Crystal; Space group; Case; Method; Remark; Result
amorphous SiBCN with 8% H (modelled as Si28B24N54C8H10); -; reaction Si-N + H2O → Si-OH + H-N of one molecule with one Si-N bond, mean over 3 typical bonds; rev-vdW-DF2 on r2SCAN+rVV10 geometries; "the same calculation in r2SCAN+rVV10 missed its lab check on reaction energies; the glass is a bond-switching model; this glass's gap and easiest reactions may be those of defects; many such bonds gave no path; at some sites the attacked bond doesn't fully break"; reaction energy (from the free gas and the empty glass, negative if favourable) 0.79 eV
Cu; Fm-3m, no. 225; C atoms randomly occupying interstitial sites, c = 12.0/100 per lattice site, no phonons, direction-averaged; PBEsol + Kubo-Greenwood; not checked against measurements; "residual resistivity 95.9 μΩ cm; residual resistivity per defect concentration 8.0 μΩ cm per % of sites"
3C-SiC; F-43m, no. 216; carbon-site lead; r2SCAN with HSE06 band edges; "spin-orbit coupling matters here, and is left out; an unsure finite-size correction"; "transition level above valence band (+3/+2) 0.48 eV; transition level below conduction band (+3/+2) 1.75 eV"
gaseous Ta(OMe)2; -; name: dimethoxotantalum; B2GP-PLYP-D3(BJ)//ωB97X-D3(BJ); "not checked against measurements; a ground state's spin is unsure; spin-contaminated"; "vertical electron affinity 0.11 eV; adiabatic electron affinity 0.22 eV; anion vertical detachment energy 0.38 eV"
non-crystalline Ga2O3; -; "Ga atom (neighbours O at 1.86, 1.87, 1.88 and 1.88 Å; nearest metal Ga at 3.18 Å; 4.46 Å from the defect) at an O vacancy (charge +1; the missing O was bonded to 3 Ga; nearest metals Ga at 1.7 Å, Ga at 2.0 Å, Ga at 2.8 Å, Ga at 3.1 Å and Ga at 3.4 Å)"; r2SCAN; "not checked against measurements; a learned potential made the glass; it may ionize in a larger cell; this method's Ga and In couplings were 30 to 70% too small in two measured radicals; the isotropic part lacks core polarization; this form is never the stable one in HSE06"; "isotropic ⁶⁹Ga hyperfine coupling 131 MHz; principal ⁶⁹Ga hyperfine value (smallest in size) 129 MHz; principal ⁶⁹Ga hyperfine value (middle in size) 129 MHz; principal ⁶⁹Ga hyperfine value (largest in size) 134 MHz"
Ru(0001) (clean surface); -; "surface Ru atom (bonded to H and 9 Ru; level with the adsorbate-free surface's top heavy atom; one of 2 alike) beside reacted RuCp2 (split into C10H9Ru (on Ru) and H (on Ru)), surface coverage 0.99 nm⁻²"; r2SCAN on r2SCAN+rVV10 geometries; other products may be lower; "Bader charge of Ru (ground state) 0.01 e; Bader charge of Ru (with the core hole, counting its charge) -0.28 e"
InAl7N8; Cm, no. 8; aluminum-site silver, ordered alloy, Wyckoff position 2a, coordinated by 4 N at an average distance of 1.91 Å; r2SCAN; "the spin is unsure; this charge state isn't settled"; local moment on the Ag atom (charge 0, in its PAW sphere) 0.41 μB
amorphous Al2O3 with 7.2 OH/nm²; -; "reaction O-H* + MoCl5 → O-MoCl4* + HCl at a full inhibitor layer of benzenethiol (bound by PhSH + OH* → C6H5S* + H2O; 2.7 per nm²), surface cell area 1.11 nm²"; HSE06-D3(BJ)//r2SCAN+rVV10; "not checked against measurements; one patch of a glass that a learned potential made; the separated products may be too high; the slab has a lower form"; reaction energy (from the separated reactants to the separated products) -1.42 eV
loss of O⁺ from gas-phase PdOF⁺ leaving neutral PdF; -; -; ωB97M-V//ωB97X-D3(BJ); not checked against measurements; dissociation energy at 0 K 5.25 eV
surface reaction CHCHCHCHCO* + O* ⟶ CCHCHCHCO* + OH* on the Rh(111) slab; -; -; harmonic transition-state theory on RPBE//rev-vdW-DF2; -; "log10 of the forward rate constant in s⁻¹ (200 °C, per site at unit coverages) -1.4; log10 of the forward rate constant in s⁻¹ (300 °C, per site at unit coverages) 1.2; log10 of the forward rate constant in s⁻¹ (400 °C, per site at unit coverages) 3.0; log10 of the backward rate constant in s⁻¹ (300 °C, per site at unit coverages) 3.8"
gaseous NbO(OH)2; -; name: dihydroxooxoniobium; ωB97X-D3(BJ); -; "shortest Nb-O distance (center to ligand) 1.697 Å; longest Nb-O distance (center to ligand) 1.909 Å; smallest O-Nb-O angle 117 degrees; largest O-Nb-O angle 122 degrees"
loss of one H atom from adsorbed CH3CH to the surface, forming CH2CH* and H*, on Si-terminated MoSi2(112) in the tetragonal phase; -; -; RPBE//rev-vdW-DF2; -; activation barrier from the adsorbed reactant 1.21 eV
InGaZnO4; P2/m, no. 10; indium-site tin neighboring an indium vacancy defect, Ga and Zn ordered in rows, charge -1, spin 1/2, on the In site with 6 O at a mean 2.19 Å and the In site with 6 O at a mean 2.19 Å, about C1 symmetry, nucleus: Ga with 5 O at 1.87 to 2.16 Å, 4.8 Å from the atom with the most spin; r2SCAN on HSE06 geometries; -; "quadrupole coupling eQVzz/h of ⁶⁹Ga 8.02 MHz; net spin on the atom (in its Voronoi cell) 0.000 electrons"
Si2ON2; Cmc21, no. 36; silicon-site niobium; r2SCAN; the spin is unsure; "unpaired electrons (charge +1) 0.0; unpaired electrons (charge 0) 1; unpaired electrons (charge -1) 2; unpaired electrons (charge -2) 1; local moment on the Nb atom (charge 0, in its PAW sphere) 0.75 μB; local moment on the Nb atom (charge -1, in its PAW sphere) 1.44 μB"
AlMe2Cl adsorbed on Si(100)-(2×1), with one NH2 and one H on each dimer, and every NH2 on the same side of the row; -; coverage 0.85 per nm², intact; r2SCAN+rVV10; "not checked against measurements; counts from the monomer, though the vapour can be largely dimers"; adsorption energy (negative if bound) -1.63 eV
F-for-O substitution in amorphous Ga-Zn oxide with 5 Ga to every 1 Zn; -; at an O site with original Ga–O bond lengths of 1.85, 1.85 and 1.89 Å, EF at the CBM, referenced to ½F2 and ½O2; HSE06 (relaxed in HSE06); "a learned potential made the glass; not checked against measurements; one site in one model; the ion has left its site, so it's more like an interstitial near a neutral vacancy"; formation energy (charge -1) 0.25 eV